Computed values

HSE06 ΔSCF on r2SCAN+rVV10 geometries gives a surface Hf atom (bonded to 3 O and 3 F, and to O of the adsorbate; 2.7 Å below the adsorbate-free surface's top heavy atom) beside intact adsorbed H2O on amorphous HfO2 with 6.7 F per nm² (coverage 0.84 per nm²) (remark: its lab check passed, but had no case like this; one small patch, and a learned potential made the glass; the surface is metastable, as it has a lower form; a bond of the surface opens; less sure for a transition metal in a compound) a ΔBE(Hf 4f7/2) vs. the substrate peak of 0.75 eV.